First-principles data

Formula	Space group	Case	Functional	Remark	Result
reaction Al(acac)(CH3)* → Al(CH3)* + acac* on Ru(10-15)	-	acac: acetylacetonate	rev-vdW-DF2	this method puts whole depositions too far uphill	ΔEr (each adsorbed species calculated separately) 0.11 eV
amorphous oxide with a metal composition of In:Ga:Zn = 1:2:1	-	O vacancy holding one H (charge 0; as H on metal; the missing O was bonded to 2 In and 1 Ga; nearest metals Zn at 1.7 Å, Ga at 1.9 Å, In at 2.4 Å, In at 2.5 Å and In at 3.8 Å)	HSE06 on r2SCAN geometries	not checked against measurements; a learned potential made the glass; it may ionize in a larger cell; this form is never the stable one in HSE06	standard deviation of the complete electron paramagnetic resonance line shape from hyperfine coupling to indium, gallium and hydrogen nuclei 229.9 mT; overall ESR hyperfine broadening from In, Ga and H nuclei (standard deviation σ, single dominant nucleus excluded) 105.3 mT; fractional spin participation ratio in a supercell of approximately 170 atoms 0.036
low-density non-crystalline InGaZnO4 (mass density 4.75 g/cm³)	-	Zn atom (with a share of the trapped electrons; neighbours O at 1.91 Å; nearest metal Zn at 2.35 Å; 4.54 Å from the defect) at an O vacancy holding one H (charge -1; as H on metal; the missing O was bonded to 1 In, 2 Ga and 1 Zn; nearest metals Ga at 1.9 Å, Ga at 2.2 Å, In at 2.3 Å, Ga at 2.9 Å and Zn at 3.0 Å)	r²SCAN	a learned potential made the glass; metals trap two of the electrons, and in HSE06 such forms are almost never as stable as charge +1	increase in s-electron count within the atomic sphere relative to the same atom without the defect 0.21
tetragonal P42/nmc phase of HfO2 with La (12.5% of cation sites) and Ti (6.25% of cation sites), charge-balanced by vacancies on 3.12% of the O sublattice	-	stress-free, one quasi-random Hf26La4Ti2O62 cell	r2SCAN+rVV10	the tetragonal cell is distorted, and is tetragonal only on average	average volume per cation 34.10 Å3
a-Al2O3 (7.2 OH/nm²)	-	surface Al atom (bonded to 5 O, and to N of the adsorbate; 1.8 Å below the adsorbate-free surface's top heavy atom) beside intact adsorbed SiH2(NMe2)2, coverage 0.90 per nm²	r2SCAN ΔSCF on r2SCAN+rVV10 geometries	its lab check passed, but had no case like this; one small patch, and a learned potential made the glass; the surface is metastable, as it has a lower form; its calibration, in a metal, may not carry over	binding energy Eb of the aluminum 2p3/2 level with respect to the vacuum level of the surface without adsorbates (calibrated to one measured line) 79.78 eV
CH3NH2* → CH2NH2* + H* on Ir(111)	-	-	rev-vdW-DF2	not checked against measurements	ΔEr (each adsorbed species calculated separately) -0.17 eV
an isolated pair of neutral Ge and Cs atoms	-	lowest electronic state found, positive if the Cs end is positive	scalar-relativistic r2SCAN	-	μ(R = 1.3 Å) 4.37 D; μ(R = 1.4 Å) 4.67 D; μ(R = 1.5 Å) 4.95 D; μ(R = 1.6 Å) 5.19 D; μ(R = 1.8 Å) 5.60 D; μ(R = 2 Å) 5.96 D
freestanding ZrO2 membrane with (001) faces and 8 cation layers, derived from the tetragonal P42/nmc polymorph	-	indexed on a 3.6 × 3.6 × 5.2 Å cell, bare	PBEsol on r2SCAN+rVV10 geometries	not checked against measurements	surface energy σ (mean of both faces) 1.35 J m-2; relative energy ΔE referenced to monoclinic P21/c bulk 351.8 meV per cation; parent-crystal ΔE vs. bulk monoclinic (P21/c) 78.7 meV per cation; abs. face-to-face vacuum-level offset 0.00 eV
Si vacancy near the pseudomorphic Si0.5Ge0.5/Si(001) interface	-	3.5 Å into the Si0.5Ge0.5 from interface 1, at a site bonded to 2 Ge + 2 Si	HSE	one site in one model	net spin moment of the cell at charge -1 1 μ_B; shortest distance between neighbouring atoms across the vacancy, Si-Ge, charge state -1 2.78 Å; peak single-atom spin from Hirshfeld population analysis, on Si, in the -1 charge state 0.24 μ_B
gas-phase dissociative ionization e⁻ + HfCpBr2 → HfCpBr⁺ + Br + 2 e⁻	-	-	PBE0-D3(BJ)//ωB97X-D3(BJ)	not checked against measurements	Eth (thermochemical, 0 K) 11.00 eV
SiHF* → SiH* + F* on W(110)	-	-	r2SCAN+rVV10//rev-vdW-DF2	not checked against measurements	ΔEr (each adsorbed species calculated separately) 0.19 eV
second transition state in the aqueous cleavage of the Si-O bond of Si(OH)2F-OSiH3 (a cluster model of SiO2) by HF with acetic acid	-	3 further explicit waters, etchant at 1 mol/L, its parts already together, associative path; at this point: H transfer	ωB97M-V/SMD//B3LYP-D4	-	WBI(Si–O_leaving) 0.44; intrinsic atomic orbital partial charge on the central silicon atom 1.97 e; net atomic charge of the leaving O from IAO population analysis -0.92 e
MoOCl4 adsorbed on Mo(110)	-	-	rev-vdW-DF2	this method missed its lab check; some starts fell apart, so it may be short-lived	chemisorption or physisorption energy (negative if bound) -6.07 eV; formation energy referenced to solid Mo and gas-phase HCl, H2O and H2 -6.87 eV
gas-phase reaction Se(NEt2)2 + NH3 → Se(NH2)(NEt2) + HNEt2	-	-	r2SCAN-D4//PBE0-D3(BJ)	not checked against measurements	reaction enthalpy ΔHr at T = 298 K 10.5 kJ/mol
amorphous HfO2 with 6.7 OH per nm²	-	reaction O-H* + Ru(EtCp)2 → O-Ru(EtCp)* + EtCpH (Ru(EtCp)2 = bis(ethylcyclopentadienyl)ruthenium) at a full inhibitor layer of aniline (bound by aniline + OH* → C6H6N* + H2O; 4.2 per nm²), 1.19 nm² cell, gas at 10 Pa	transition-state theory on optB88-vdW//r2SCAN+rVV10	not checked against measurements; from a constrained structure, not a true saddle; one patch of a glass that a learned potential made; with estimated vibrations	Ea(from adsorbed state, 250 °C) in the Arrhenius rate law 5.27 eV; log10 of the rate constant from the adsorbed state in s⁻¹ at 250 °C -38.3; log10 of the reaction probability at 250 °C -47.9
amorphous oxide with a metal composition of In:Ga:Zn = 1:4:1	-	O atom (neighbours Ga at 1.91 Å (which has 4 O), Ga at 2.16 Å (5 O), In at 2.21 Å (5 O), In at 2.23 Å (6 O); 3.27 Å from the defect) at an O vacancy (charge +1; the missing O was bonded to 1 In, 2 Ga and 1 Zn; nearest metals In at 2.1 Å, Ga at 2.4 Å, Zn at 2.6 Å, Ga at 2.8 Å and Zn at 3.2 Å)	LAK on r2SCAN geometries	a learned potential made the glass; this form is never the stable one in HSE06	s-channel spin population in the atom's projector augmented-wave sphere 0.010 electrons; p-orbital spin population in the atom's PAW sphere 0.099 electrons
zinc-blende Ge0.5Si0.5	-	P_i, ordered model, charge +1, no free-carrier scattering, 1e20 defects/cm³	PBEsol (partly with r2SCAN force constants) + T-matrix and Boltzmann transport	the same calculation in r2SCAN missed its lab check on dopants that give free carriers; from a small supercell, whose images affect the defect strongly; the real, disordered material conducts heat much less well; the force constants are rough	⟨τph-def⁻¹⟩ at 0.5 THz (IFC perturbation only) 0.0060 ns⁻¹; ⟨τph-def⁻¹⟩ at 1 THz (IFC perturbation only) 0.12 ns⁻¹; ⟨τph-def⁻¹⟩ at 1.5 THz (IFC perturbation only) 1.4 ns⁻¹; ⟨τph-def⁻¹⟩ at 2 THz (IFC perturbation only) 95 ns⁻¹; ⟨τph-def⁻¹⟩ at 3 THz (IFC perturbation only) 86 ns⁻¹; ⟨τph-def⁻¹⟩ at 4 THz (IFC perturbation only) 140 ns⁻¹
amorphous Al2O3 film on amorphous InGa3Zn2O8	-	In atom (bonded to 5 O at 2.01 to 2.35 Å; 6.2 Å into the amorphous InGa3Zn2O8 from the interface) in a stack	HSE06 ΔSCF	atoms' shifts narrowly missed their lab check; one small model of the interface	In 3d chemical shift from the average binding energy in the bulk-like region of the amorphous InGa3Zn2O8 -0.07 eV
Y5Pt3	P63/mcm, No. 193	r2SCAN structure	r2SCAN + spin-orbit coupling	-	product of bulk resistivity and electron mean free path for current along a, with constant mean free path 40.1 ×10⁻¹⁶ Ω m²; ρλ along the c axis at constant λ 14.4 ×10⁻¹⁶ Ω m²; resistivity × mean free path (constant MFP, based on direction-averaged conductivity) 25.2 ×10⁻¹⁶ Ω m²
NH* + * → H* + N* on Rh(111), with * a surface site	-	-	rev-vdW-DF2	-	N-H separation at the saddle point for the dissociating bond 1.46 Å; imaginary frequency of the transition state (magnitude, rigid slab) 1135 cm-1; q_Bader(ads) at the TS -0.55 e; ZPE correction to Ea,fwd -0.16 eV
zinc interstitial in amorphous AlN	-	Fermi level at mid-gap	PBEsol on r2SCAN geometries	not checked against measurements; a learned potential made the glass; no lower charge was tried	q of the most stable charge state 0.00 e
β-Si3N4	-	Pt_i, in the lowest form on its migration path	GGA-PBEsol	not checked against measurements	minimum principal component of the elastic dipole tensor for q = 0 (positive = expansive) 2.9 eV; middle principal value of the elastic dipole tensor Pij at q = 0 (positive = expands the crystal) 2.9 eV; highest principal component of the elastic dipole tensor, P_max (charge state 0, positive for expansion of the host) 8.7 eV
the reaction CH2C(O)CHCO* → CH2C(CH)O* + CO* on Ni(111)	-	-	optB88-vdW//rev-vdW-DF2	the same calculation in rev-vdW-DF2 missed its lab check	Ea from the adsorbed reactant 0.62 eV
amorphous TiO2 with 4.1 OH per nm²	-	MoCl5 adsorbed on a full inhibitor layer of ethanol (bound by EtOH + OH* → C2H5O* + H2O; 4.1 per nm²), less one molecule per cell,, 1.46 nm² cell, gas at 10 Pa	transition-state theory on HSE06-D3(BJ)//r2SCAN+rVV10	not checked against measurements; one patch of a glass that a learned potential made; with estimated vibrations	log10 θ_mol,eq (fractional, non-reactive) at 400 °C -3.4